First-principles data

## cubic AgCuAl₆ (space group Fm3̄m)
HSE03 results
K0: 89 GPa